First-principles data

- ScFeZnGa₄ (P4/mmm): r²SCAN energy of formation -0.3 eV per atom
- Li₄PdH₄ (I4/mmm): r²SCAN energy of formation -0.5 eV per atom
- ZrRuSi₃ (I4mm): r²SCAN energy of formation -0.5 eV per atom
- Ba₂SbI (I4₁/amd): r2SCAN+rVV10 energy of formation -1.7 eV per atom
- NaBiNb₂S₄ (R3̄m): DFT-LDA energy of formation -1.2 eV per atom
- Cu2CdSiS4 (Pmn21): r²SCAN energy of formation -0.6 eV per atom
- Ca₆PN₃ (R3): r2SCAN+rVV10 energy of formation -1.1 eV per atom
- Y₂Mo₁₀Rh₃ (I4/mmm): GGA-PBEsol energy of formation -0.1 eV per atom
- CuCo₃O₄ (C2/m): r2SCAN+U energy of formation -1.1 eV per atom
- half-Heusler LuPtSb (F-43m): r²SCAN energy of formation -1.3 eV per atom
- KSbTe2 (R-3m): r²SCAN energy of formation -0.6 eV per atom
- Th7In9 (Amm2): r²SCAN energy of formation -0.4 eV per atom
- NaLa₂Cu₂Br₂ (P6̄m2): r²SCAN energy of formation -1.1 eV per atom
- TlCrSnS₄ (P2/m): r2SCAN+rVV10 energy of formation -0.7 eV per atom
- TaTc6Ga (I4/mmm): r²SCAN energy of formation -0.1 eV per atom
- CaSc₂B₆ (P6/mmm): r²SCAN energy of formation -0.7 eV per atom